Computed values

With DD-PBE0 on HSE06 geometries, we obtain for a nearest-neighbor Sn_Si–V_Si pair in diamond cubic Si [Fd-3m] (charge -1, spin 1/2, about C2h symmetry, nucleus: Si with 3 Si at 2.34 to 2.40 Å and 1 Sn at 2.81 Å, 3.8 Å from the atom with the most spin, mean of 2 alike) (remark: sensitive to the k-mesh; rough, as it's sensitive to the k-mesh; the isotropic part lacks core polarization) a ²⁹Si isotropic hyperfine coupling constant of 44.5 MHz and an A_dip(²⁹Si) (A∥ = A_iso + 2A_dip) of 3.38 MHz.

Calculations on Ge on Si's site next to a vacancy of C in 4H-SiC [P63mc] (4H polytype, charge -1, spin 1/2, on the hexagonal site of C and the hexagonal site of Si, about C1 symmetry, nucleus: Si with 3 C at 1.89 to 2.00 Å and 1 Si at 2.56 Å, 3.07 Å from the atom with the most spin) with DD-PBE0 on HSE06 geometries (remark: the isotropic part lacks core polarization) yield a ²⁹Si isotropic hyperfine coupling constant of -44.4 MHz and an A_dip(²⁹Si) (A∥ = A_iso + 2A_dip) of -4.82 MHz.